DFT results

Within RPBE//rev-vdW-DF2, the reaction Ru(Me-amd)(CO)* → Ru(CO)* + Me-amd* on Ru(10-15) precovered with 11.8 O per nm² (1.35 nm² cell, Me-amd: N,N'-dimethylacetamidinate) (remark: the saddle has no imaginary mode on a rigid slab; the search may have missed a lower arrangement of the layer; DFT didn't follow the whole path) is found to have an activation barrier relative to the adsorbed reactant of 2.02 eV. the step Mo((CH₃)₃CN)2(N(CH₃)₂)2* ⟶ Mo(CH₃C(CH₂)(CH₃)N)((CH₃)₃CN)(N(CH₃)₂)2* + H* over Mo(110) bearing 9.1 × 10¹⁴ CO cm⁻² (1.75 nm² of surface per periodic cell) was studied in optB88-vdW//rev-vdW-DF2 (remark: the same calculation in rev-vdW-DF2 missed its lab check on clean surfaces' barriers; the barrier may be far too high, as the path may not begin at the reactant's lowest pose), where its activation barrier relative to the adsorbed reactant equals 1.67 eV and its saddle-point energy with respect to the gaseous reactant equals 0.24 eV. Within r2SCAN+rVV10//rev-vdW-DF2, SiH₃N(CH₃)₂(ads) → N(CH₃)₂(ads) + SiH₃(ads) on Mo₃Si(110) (Si termination, O precoverage 16.3 nm⁻²) (1.35 nm² of surface per periodic cell) (remark: the same calculation in rev-vdW-DF2 missed its lab check on clean surfaces' barriers; the surface itself rearranges; the layer rearranges into a lower form than its reference; it may split as it lands; the barrier may be too high, as the path starts above the reactants' lowest state; counts from the reactant's rearranged layer; the top may be too high, as its layer is in a higher form than the reactant's; the search may have missed a lower arrangement of the layer; may include a further rebuilding of the surface) is found to have an activation barrier relative to the adsorbed reactant of 2.48 eV. the reaction O2* → 2 O* on Rh(211) precovered with 1.7 hfac per nm² (1.78 nm² cell, hfac: hexafluoroacetylacetonate) was studied in RPBE//rev-vdW-DF2 (remark: the layer has a lower arrangement that the search missed; the search may have missed a lower arrangement of the layer), where its activation barrier relative to the adsorbed reactant equals 0.22 eV and its E_a,rev (from separately adsorbed products) equals 2.90 eV. the reaction TiCp2* → Ti(Cp)* + (Cp)* on Si-terminated C49-TiSi2(021) (axes a < c < b) was studied in optB88-vdW//rev-vdW-DF2 (remark: the same calculation in rev-vdW-DF2 missed its lab check; the surface itself rearranges), where its activation barrier relative to the adsorbed reactant equals 0.78 eV. Within rev-vdW-DF2, the reaction Ni(EtCp)2* → Ni(EtCp)* + (EtCp)* on Ni/Si-terminated NiSi(111) precovered with 2.6 N(CH3)2 per nm² (1.54 nm² cell) (remark: this method missed its lab check on clean surfaces' barriers; a lower path may have been missed; only an estimate, as no saddle converged) is found to have an activation barrier relative to the adsorbed reactant of 1.44 eV. Within r2SCAN+rVV10//rev-vdW-DF2, the reaction Al(CH3)2(Cp)* → Al(CH3)2* + (Cp)* on Al-terminated RuAl(100) (remark: the same calculation in rev-vdW-DF2 missed its lab check; an adsorbate's ring lies on the surface, and has nearly left its metal) is found to have an activation barrier relative to the adsorbed reactant of 0.16 eV. H* elimination from adsorbed Ni(iPr-amd)2 to give Ni(CH₃CH(CH₂)NC(CH₃)NCH(CH₃)CH₃)(iPr-amd)* on Al/Ni-terminated NiAl(110) precovered with 3.0 C₂H₅/nm² (1.64 nm² cell, iPr-amd: N,N'-diisopropylacetamidinate) was studied in RPBE//rev-vdW-DF2 (remark: the surface itself rearranges; the reactant is unbound in this method, so this means little), where its activation barrier relative to the adsorbed reactant equals 1.35 eV. Within optB88-vdW//rev-vdW-DF2, the reaction Hf(N(CH3)2)(NH2)(Cp)* → Hf(N(CH3)2)Cp(NH)* + H* on Hf/N-terminated HfN(100) (remark: the same calculation in rev-vdW-DF2 missed its lab check; the barrier may be too low, as DFT didn't follow the whole path) is found to have an activation barrier relative to the adsorbed reactant of 0.85 eV. cyclo[CCCH₂CH₂CCH(O)CH₂CH₂]* → cyclo[CCCH₂CH₂CH(O)CCH₂CH]* + H* on Ir(100) was studied in r2SCAN+rVV10//rev-vdW-DF2 (remark: the same calculation in rev-vdW-DF2 missed its lab check), where its activation barrier relative to the adsorbed reactant equals 0.64 eV. Within optB88-vdW//rev-vdW-DF2, the reaction SiI2OH* → SiIOH* + I* on Si-terminated Mo5Si3(110) (remark: the same calculation in rev-vdW-DF2 missed its lab check) is found to have an activation barrier relative to the adsorbed reactant of 0.32 eV. Within optB88-vdW//rev-vdW-DF2, adsorbed Si(CH₃)(CHCH₂) splitting into adsorbed SiCHCH₂ and CH₃ on θ-CuAl₂(101) (Al/Cu-terminated) (remark: the same calculation in rev-vdW-DF2 missed its lab check; the surface itself rearranges) is found to have an activation barrier relative to the adsorbed reactant of 1.19 eV. Within rev-vdW-DF2, the reaction Co(acac)2* → Co(CH3C(O)CHC(CH2)O)(acac)* + H* on Si-terminated CoSi2(111) precovered with 8.1 H per nm² (1.49 nm² cell, acac: acetylacetonate) (remark: this method missed its lab check on clean surfaces' barriers; the layer has a lower arrangement that the search missed) is found to have an activation barrier relative to the adsorbed reactant of 0.67 eV, a saddle-point energy with respect to the gaseous reactant of -1.39 eV and a difference in gas-referenced transition-state energy between the covered and clean surfaces (covered − clean) of 0.11 eV. the reaction WO2Cl2* → WOCl2* + O* on Si-terminated tetragonal WSi2(112) precovered with 14.5 Si per nm² (1.24 nm² cell) was studied in optB88-vdW//rev-vdW-DF2 (remark: the same calculation in rev-vdW-DF2 missed its lab check on clean surfaces' barriers; the surface itself rearranges; the saddle has no imaginary mode on a rigid slab; the search may have missed a lower arrangement of the layer; the saddle is mainly another motion than the bond's breaking), where its activation barrier relative to the adsorbed reactant equals 1.00 eV. Within r2SCAN+rVV10//rev-vdW-DF2, the reaction HCl* → Cl* + H* on Ru/Si-terminated CsCl-type RuSi(110) precovered with 8.2 Cl per nm² (0.97 nm² cell) (remark: the same calculation in rev-vdW-DF2 missed its lab check on clean surfaces' barriers; the surface itself rearranges; the layer has a lower arrangement that the search missed; the layer rearranges into a higher form than its reference, and a lower one may exist; the search may have missed a lower arrangement of the layer) is found to have an activation barrier relative to the adsorbed reactant of 0.67 eV. the reaction Co(CH3N(CH3)CH2CHN(CH3)CH3)Cl2* → CoCl2* + CH3N(CH3)CH2CHN(CH3)CH3* on Co(0001) was studied in r2SCAN+rVV10//rev-vdW-DF2 (remark: the same calculation in rev-vdW-DF2 missed its lab check; its magnetic state may differ from rev-vdW-DF2's), where its activation barrier relative to the adsorbed reactant equals 0.29 eV.